Formula	Space group	System	Functional	Remark	Result
alpha-Ga2O3	R-3c, #167	P at the O position (P_O), defect charge +5, off-center P resembling an interstitial next to a vacancy, scattering by free carriers excluded, 1e20 defects per cm³	HSE06 (partly with r²SCAN force constants) + T-matrix and Boltzmann transport	the same calculation in r2SCAN missed its lab check on dopants that give free carriers	mean phonon-defect scattering rate from the mass change alone (1.5 THz) 0.010 ns⁻¹; mean phonon-defect scattering rate from the mass change alone (2 THz) 0.032 ns⁻¹; mean phonon-defect scattering rate from the mass change alone (3 THz) 0.16 ns⁻¹; mean phonon-defect scattering rate from the mass change alone (4 THz) 0.34 ns⁻¹; mean phonon-defect scattering rate from the mass change alone (6 THz) 0.40 ns⁻¹; mean phonon-defect scattering rate from the mass change alone (8 THz) 13 ns⁻¹
reaction Co(acac)3(g) + 1/3 Si3H8(g) → CoSi(s) + 9/2 C2H4(g) + 6 CO(g) + 17/6 H2(g)	-	acac: acetylacetonate	ωB97M-V with measured sublimation enthalpies and rev-vdW-DF2's formation energy of the solid	this method missed its lab check	reaction enthalpy at 298 K 6.20 eV
gas-phase reaction RhCl2 → RhCl + Cl	-	-	CCSD(T)//PBE0-D3(BJ)	not checked against measurements; spin-orbit coupling is treated only roughly; the program warned about an electronic state	bond dissociation enthalpy at 298 K 306.7 kJ/mol
the reaction CH3CH(CH3)OH* → CH3CH(CH3)O* + H* on Ir(111) precovered with 1.9 (MeCp) per nm²	-	1.61 nm² cell	RPBE//rev-vdW-DF2	any barrier to entering the layer is left out	energy of the transition state relative to the gas-phase reactant 1.23 eV
SrZrO3-based perovskite alloy with 1 Sc on the Zr sublattice and 1 F on the O sublattice per 8 formula units	-	stress-free P1 cell, most stable ordering found, pseudocubic frame with a ≤ b ≤ c	PBEsol	not checked against measurements; includes local shifts around the defects	mean polar displacement of Zr along a 0.002 Å; mean polar displacement of Zr along b 0.022 Å; mean polar displacement of Zr along c 0.005 Å
initially clean Al(110) with 8.9 F atoms added per nm²	-	recoil ejection of F from the surface, 8.492 eV F recoil perpendicular to and away from the surface, outermost site, 1 F–Al surface bond, cell area 0.90 nm², 0 K, one run	r²SCAN molecular dynamics	-	kinetic energy of the F along the normal (at 6.02 fs) 6.77 eV; kinetic energy of the F along the normal (at 13.06 fs) 4.54 eV; kinetic energy of the F along the normal (at 20.13 fs) 3.05 eV; kinetic energy of the F along the normal (at 30.59 fs) 1.90 eV; kinetic energy of the F along the normal (at 43.24 fs) 1.32 eV; kinetic energy of the F along the normal (at 57.59 fs) 1.08 eV
the transition state of the gas-phase silylation VCl4 + SiH4 → V(SiH3)Cl3 + HCl	-	doublet path	ωB97X-D3(BJ)	-	net spin population on the first reactant's atoms 1.12
gas-phase oxidative addition Ir(hfac)(CO) + N2H4 → Ir(hfac)(NH2)2(CO)	-	hfac: hexafluoroacetylacetonate	ωB97M-V//ωB97X-D3(BJ)	this method missed its lab check on transition metals' reaction enthalpies	reaction enthalpy at 298 K -224.0 kJ/mol; Gibbs energy of reaction at 100 °C and 1 bar -158.8 kJ/mol; Gibbs energy of reaction at 200 °C and 1 bar -141.5 kJ/mol; Gibbs energy of reaction at 300 °C and 1 bar -124.5 kJ/mol; Gibbs energy of reaction at 400 °C and 1 bar -107.7 kJ/mol